DFT results

compound & symmetry & case & theory & result \\
\hline
Ru2IrCo3Ni2 & Pmmm, #47 & -0.75% (001) biaxial strain & PBEsol & maximum distance from Ni to its first-shell neighbors 2.584 angstrom; lattice strain Δd/d0 of the (001) planes 0.761 % \\
Fe2CoNiGe8 & Immm, #71 & -0.8% (010) biaxial strain & PBEsol & maximum distance from Ni to its first-shell neighbors 2.314 angstrom; lattice strain Δd/d0 of the (010) planes 0.193 % \\
Hf4Co2NiPt & Pm, #6 & at 5 GPa & r²SCAN & maximum distance from Ni to its first-shell neighbors 2.698 angstrom; volume strain εV -2.700 % \\
Ca8Ni3Pt & Pm, #6 & -2.4% uniaxial strain parallel to [001] & r²SCAN & maximum distance from Ni to its first-shell neighbors 2.544 angstrom; mean transverse strain ε_trans 0.545 % \\